{"compound": "rhombohedral HgPtSe3", "space_group": "R-3, #148", "method": "r²SCAN+rVV10", "first-step gravimetric O2 capacity [%]": 3.6}
{"compound": "tetragonal BaNd2ZnS5", "space_group": "I4/mcm, #140", "method": "r²SCAN", "first-step gravimetric O2 capacity [%]": 4.9}